Relaxed structures from a DFT study of one impact of a neutral 25 eV Ar atom on Si0.5Ge0.5(100)-(2×1), with one H on each dimer atom; incident along the normal, aimed at a point 0.1 Å from the highest Si atom, on a line that passes 0.50 Å from H 1.4 Å above the top and 0.10 Å from Si at the top

They can include metastable forms, forms that only their symmetry keeps from distorting, and reference structures, such as a clean host or a free molecule. Many lattices were held, and may come from another functional. Learned potentials proposed many of the starting structures, and made any amorphous part.

A slab after an impact (56 Ge, 48 H and 56 Si atoms), relaxed in r2SCAN with the first 64 atoms held:
160
Lattice="11.0667 11.0667 0 -11.0667 11.0667 0 0 0 24.6" pbc="T T F"
H -0.809 1.954 2.036
H 0.807 3.582 2.037
H -3.584 4.721 2.046
H 1.93 4.685 2.029
H -1.934 6.326 2.044
H 3.584 6.371 2
H -6.343 7.488 2.036
H -0.83 7.505 2.044
H 4.724 7.489 2.036
H -4.725 9.119 2.042
H 0.831 9.102 2.049
H 6.342 9.119 2.042
H -9.139 10.234 2.017
H -3.599 10.225 2.018
H 1.928 10.234 2.017
H 7.467 10.225 2.018
H -7.469 11.909 2.015
H -1.946 11.907 2.006
H 3.598 11.909 2.015
H 9.121 11.907 2.006
H -6.363 12.983 2.021
H -0.809 13.021 2.036
H 4.704 12.983 2.021
H 0.807 14.649 2.037
H -4.695 14.666 2.017
H 6.372 14.666 2.017
H -3.584 15.788 2.046
H 1.93 15.752 2.029
H -1.934 17.393 2.044
H 3.584 17.437 2
H -0.83 18.571 2.044
H 0.831 20.168 2.049
Si 0 2.767 2.959
Si -2.767 5.533 2.959
Ge 2.767 5.533 2.959
Si -5.533 8.3 2.959
Si 0 8.3 2.959
Si 5.533 8.3 2.959
Ge -8.3 11.067 2.959
Ge -2.767 11.067 2.959
Ge 2.767 11.067 2.959
Ge 8.3 11.067 2.959
Ge -5.533 13.833 2.959
Si 0 13.833 2.959
Ge 5.533 13.833 2.959
Si -2.767 16.6 2.959
Ge 2.767 16.6 2.959
Si 0 19.367 2.959
Si 1.383 1.383 4.343
Ge -1.383 4.15 4.343
Si 4.15 4.15 4.343
Si -4.15 6.917 4.343
Si 1.383 6.917 4.343
Si 6.917 6.917 4.343
Ge -6.917 9.683 4.343
Ge -1.383 9.683 4.343
Ge 4.15 9.683 4.343
Ge 9.683 9.683 4.343
Ge -4.15 12.45 4.343
Si 1.383 12.45 4.343
Ge 6.917 12.45 4.343
Ge -1.383 15.217 4.343
Si 4.15 15.217 4.343
Si 1.383 17.983 4.343
H 1.406 15.183 4.632
Si 2.349 14.244 5.396
Si 2.734 2.796 5.679
Si 0.055 5.508 5.703
Si -2.81 8.304 5.697
Ge 2.752 8.275 5.738
Si 8.22 8.342 5.675
Si -5.521 11.05 5.722
Si 5.639 10.96 5.656
Ge -5.521 16.597 5.734
Ge 5.525 16.596 5.729
Si -0.056 16.69 5.684
Ge 0.008 0.024 5.778
Ge -2.733 2.741 5.787
Ge -0.004 11.127 5.779
Ge -2.757 13.838 5.803
Ge 2.728 19.359 5.76
Ge -1.399 6.893 6.982
Ge 4.248 12.306 6.96
Ge -6.943 12.445 7.012
Ge -1.475 18.042 6.986
Si 1.374 4.121 7.138
Si -4.134 4.158 7.06
Si 1.398 9.698 7.054
Si -4.103 15.274 7.125
Si 1.356 20.728 7.125
Si -1.348 1.406 7.217
Ge -6.918 6.935 7.227
Ge 4.156 6.921 7.215
Ge -4.168 9.674 7.184
Ge 6.914 9.67 7.218
Si -1.38 12.489 7.24
Si 1.179 15.391 7.268
Si 2.803 13.789 7.96
Si -2.781 5.533 8.356
Ge -0.011 8.32 8.358
Si -8.311 11.032 8.376
Si 2.817 10.973 8.394
Ge 5.621 13.787 8.425
Ge -5.516 13.859 8.385
Si -2.778 16.713 8.446
Ge -0.116 19.372 8.459
Si 0.043 2.752 8.578
Ge 2.742 5.483 8.613
Si 5.525 8.273 8.649
Ge 8.39 11.074 8.641
Si -5.543 8.305 8.662
Ge -2.735 11.079 8.659
Si -0.058 13.877 8.668
Ge 2.682 16.682 8.733
Si -4.067 6.84 9.834
Si -9.625 12.321 9.833
Si 1.474 12.364 9.796
Ge -1.427 4.231 9.851
Ge 1.293 6.98 9.913
Si -1.287 9.61 9.902
Si -7.048 9.717 9.869
Si 4.108 9.73 9.898
Ge -1.288 15.557 9.941
Si -4.04 18.054 9.937
Ge 6.889 12.46 10.016
Ge -4.193 12.569 9.97
Ge 4.218 15.146 9.978
Ge -6.825 15.156 9.974
Ge 0.96 17.854 10.049
Si -1.433 20.637 10.01
Si 0.504 10.575 11.044
Si -4.967 5.091 11.107
Si -0.536 6.054 11.113
Ge -2.263 7.787 11.105
Ge 2.248 8.858 11.139
Si -6.089 11.522 11.125
Si 5.023 11.491 11.147
Ge -7.823 13.244 11.144
Si -5.007 16.253 11.117
Si 0.41 21.644 11.067
Ge -3.27 3.335 11.189
Ge 3.272 13.215 11.172
Ge -3.23 14.57 11.214
Ge 2.097 19.859 11.158
Ge 8.04 8.542 11.532
H -2.002 18.555 12.116
H 0.165 11.034 12.425
H -5.352 5.504 12.49
H -0.199 5.661 12.513
H -2.695 8.157 12.534
H -10.934 11.028 12.465
H -5.743 11.123 12.521
H -5.396 16.605 12.515
H -2.855 3.034 12.641
H -8.512 8.532 12.608
H 2.605 8.51 12.596
H 5.326 11.112 12.555
H -8.25 13.576 12.585
H 2.807 13.571 12.597
H -2.914 14.154 12.665
